We ran HSE on SrSnTa2O7 in Ima2 and found that its magnetization M is 0.00 Bohr magnetons per atom.